First-principles data

r²SCAN predicts that a neutral N vacancy (site 5 of 5) in Ga8N7P [Cm] (32-atom cell, from the pure elements) has a ΔE_f of 3.64 eV.
AM05 gives a neutral Si antisite on the Pd site (Si_{Pd}) (site 3 of 3) in monoclinic NiPd₃Si₄ [Pm] (32-atom supercell, elemental reference states) (remark: doubtful: it includes the strain energy of another functional's geometry) a ΔE_f of 2.53 eV.
r²SCAN gives a neutral Se vacancy defect (v_{Se}) (site 2 of 2) in trigonal Pb₆S₂Se₃Te [P-3m1] (36-atom supercell, elemental reference states) a ΔE_f of 2.60 eV.
HSE06 gives a neutral Cu antisite on the Rh site (Cu_{Rh}) in monoclinic Al₈CuRh₂ [C2/m] (33-atom supercell, elemental reference states) (remark: doubtful: it includes the strain energy of another functional's geometry) a ΔE_f of 2.50 eV.